DFT results

monoclinic RbCN, at a pressure of 0.5 GPa | PBEsol | Debye temperature from elastic constants: 155.2 K
USb (space group Pm-3m) | r2SCAN | Debye temperature from elastic constants: 182.2 K
CsHI2 (space group I4/mcm) | LDA | Debye temperature from elastic constants: 104.0 K
Zn4Mg3Te7 (space group Cm), constrained to the Cd3Zn4Te7 lattice | PBEsol | Debye temperature from elastic constants: 202.3 K
TiTa2NiSi4 (space group Pmm2) | HSE06 | Debye temperature from elastic constants: 356.1 K
Au2YMg (space group P4/mmm) | PET-OMAD-S (machine-learned potential) | Debye temperature from elastic constants: 210.1 K
Pd2Ir (space group I4/mmm) | r2SCAN | Debye temperature from elastic constants: 330.7 K
AlSc4SeS2 (space group P2/m) | r2SCAN | Debye temperature from elastic constants: 452.9 K
Cu4Cr (space group P-1) | PET-OMat-S (machine-learned potential) (remark: not the ground state) | Debye temperature from elastic constants: 361.7 K
MgHf4N5 (space group Immm) | PBEsol | Debye temperature from elastic constants: 570.3 K
AlTlMgTe4 (space group I-4) | r2SCAN | Debye temperature from elastic constants: 168.2 K
FeGa3La4O12 (space group P-1) | r2SCAN | Debye temperature from elastic constants: 511.8 K
Mo2NbW5 (space group Cmmm), on the lattice of Ta2NbW5 | PBEsol | Debye temperature from elastic constants: 380.4 K
Co4Hf3Ge4 (space group Immm) | PBEsol | Debye temperature from elastic constants: 400.7 K
BaIr2Ga5 (space group Immm) | r2SCAN | Debye temperature from elastic constants: 238.2 K
HgZnSeTe (space group Pmm2) | r2SCAN | Debye temperature from elastic constants: 180.2 K
Na2NiO3 (space group C2/m), on the lattice of Na2PdO3 | PBEsol | Debye temperature from elastic constants: 534.9 K
Cd2ZrSb (space group I-4m2) | r2SCAN | Debye temperature from elastic constants: 259.3 K
ordered Hg0.25Zn0.75Se (space group P-4m2) | r2SCAN | Debye temperature from elastic constants: 231.5 K
MgSr2Se3 (space group P-3m1) | r2SCAN | Debye temperature from elastic constants: 278.9 K
NbZr3CN3 (space group Amm2) | HSE06 | Debye temperature from elastic constants: 693.8 K
ordered Ca3Sn0.5Si0.5O (space group P4/mmm) | SOGGA11 | Debye temperature from elastic constants: 424.8 K
Al5Pt3 (space group Cmmm) | PBEsol | Debye temperature from elastic constants: 315.4 K
Ga5InN3As3 (space group Pmm2) | SevenNet-0 (machine-learned potential) | Debye temperature from elastic constants: 262.2 K
InKBr3 (space group R-3) | PBEsol | Debye temperature from elastic constants: 119.5 K
Ti2CoAl5 (space group C2/m) | HSE06 | Debye temperature from elastic constants: 566.3 K
Cu5Ru (space group Cmmm), at a pressure of 5 GPa | r2SCAN | Debye temperature from elastic constants: 357.2 K
SnPd5 (space group Pmmn) | PBEsol | Debye temperature from elastic constants: 287.6 K
CoRh6Au (space group P4/mmm) | PET-OMat-S (machine-learned potential) (remark: not the ground state) | Debye temperature from elastic constants: 376.0 K
GaPtLaSi (space group Cmcm) | r2SCAN | Debye temperature from elastic constants: 310.8 K
MnCrW2 (space group Fm-3m) | PBEsol (remark: doubtful) | Debye temperature from elastic constants: 413.2 K
AlCuS2 (space group P4_2/m), constrained to the CuAlSe2 lattice | r2SCAN | Debye temperature from elastic constants: 180.5 K